First-principles data

PBEsol gives the (110) facet of Ta$_{2}$WMo$_{3}$N$_{4}$ in P4mm (8.5 Å film) a γ$_{surf}$ of 2.26 J m-2.

rVV10 gives the (100) facet of MgPbSe$_{2}$ in C2/m (16.2 Å film) (remark: doubtful: it includes the strain energy of another functional's geometry) a γ$_{surf}$ of 0.71 J m-2.